DFT results

| formula | case | functional | remark | log10 of the rate constant of crossing the barrier in s⁻¹ (from the adsorbed state, 300 °C) | log10 of the rate constant of crossing the barrier in s⁻¹ (from the adsorbed state, 400 °C) |
|---|---|---|---|---|---|
| (101) face of α-cristobalite (SiO2) bearing 4.9 single silanols (≡Si–OH) per square nanometre | reaction O-Ge(OMe)3* + H2O → O-Ge(OH)(OMe)2* + MeOH (co-reactant's ligand exchange; following O-H* + Ge(OMe)4 → O-Ge(OMe)3* + MeOH; the grafted Ge is bonded to one O of the surface), 1.63 nm² supercell | transition-state theory on HSE06-D3(BJ)//r2SCAN+rVV10 | r2SCAN+rVV10 missed its lab check on barriers; a higher saddle may lie on the way | 5.1 | 6.3 |